DFT results

With PBEsol, we obtain for the Pb-Bi compound PbBi in P4/mmm, No. 123 a cell parameter a of 3.452 Å, a lattice parameter c of 5.086 Å, a density of 11.40 g/cm3, an avg. NN distance r$_{NN}$ of 3.452 Å and a minimum atomic pair distance r$_{min}$ of 3.452 Å.